DFT results

Formula & Symmetry & System & Method & Remark & Result \\
\hline
Fe1 Ni9 V2 & Immm, no. 71 & - & DFT (r2SCAN) & - & average distance between Fe and its 12 nearest neighbours 2.495 Å \\
Sr4O2I3Br & Cm & - & DFT (r2SCAN) & - & atomic volume 31 Å^3/atom \\
Mg2Hg2S3Se & R3m & - & DFT (PBEsol) & - & lowest zone-center optical phonon frequency (negative if imaginary) 19.57 cm⁻¹ \\
Ga2 V2 Y1 & I4/mmm, no. 139 & at 15 GPa & DFT (LDA) & - & atomic volume 15 Å^3/atom \\
Au2 Pd3 Sr1 & P6/mmm, no. 191 & - & DFT (PBEsol) & - & formation energy -0.5 eV/atom \\
Cu1 Hf1 Zr1 & I4mm, no. 107 & - & DFT (r2SCAN) & - & density of states within about 0.2 eV of the Fermi energy 0.506 states/eV per atom; ⟨vF⟩ 3.864 10⁵ m/s; Drude ħω_p (rms average over x, y and z) 3.534 eV; ωp (basal plane) 3.791 eV; ħω_p,c 2.953 eV; orientation-averaged ρλ product 18.07 10⁻¹⁶ Ω m² \\
WPt2 & Immm & - & BLYP & - & lowest zone-center optical phonon frequency (negative if imaginary) 92.97 cm⁻¹ \\
Au1 Ge1 Sb1 & P2₁3, no. 198 & - & r2SCAN+rVV10 & doubtful & density of states within about 0.4 eV of the Fermi energy 0.338 states/eV per atom \\
ordered Ga₀.₇₅Al₀.₂₅P₀.₅As₀.₅ & P3m1, no. 156 & +0.8% uniaxial strain along [1-100] & MACE-MPA-0 (machine-learned potential) & - & atomic volume 22 Å^3/atom \\
Bi2 O6 Pb1 Ti1 & R3, no. 146 & - & DFT (r2SCAN) & - & lowest zone-center optical phonon frequency (negative if imaginary) 78.41 cm⁻¹; relative permittivity εr (electronic contribution, averaged over directions) 6.686; orientationally averaged refractive index in the long-wavelength limit 2.586; birefringence Δn (ne − no) -0.203 \\
Rb2ZrBr6 & Fm-3m & - & r2SCAN+D3(BJ) & - & atomic volume 33 Å^3/atom \\
As1 Bi1 Te3 & P2₁/m, no. 11 & - & DFT (PBEsol) & - & density 6.941 g cm⁻³; mean nearest-neighbour distance 2.900 Å; lattice parameter a 7.078 Å; unit cell dimension b 4.156 Å; lattice constant c 11.00 Å; conventional unit-cell parameter β 99.68 ° \\
Rb2VF4 & I4/mmm & - & hybrid DFT (HSE06) & - & maximum atom-resolved spin moment 2.443 Bohr magnetons \\
C2 K1 Pt1 Rb1 & P3m1, no. 156 & - & hybrid DFT (HSE06) & - & formation energy -0.1 eV/atom \\
Ge2 In2 La1 & P-3m1, no. 164 & - & r2SCAN+SOC & - & formation energy -0.5 eV/atom \\
ordered Sn₀.₂₅Si₀.₂₅Ge₀.₅ & P3m1, no. 156 & - & DFT (r2SCAN) & - & lattice parameter a 4.131 Å; lattice constant c 20.25 Å; density 4.862 g cm⁻³; mean nearest-neighbour distance 2.474 Å; smallest first-neighbour distance of tin 2.580 Å; longest Sn–X distance (X = first-shell neighbor) 2.653 Å \\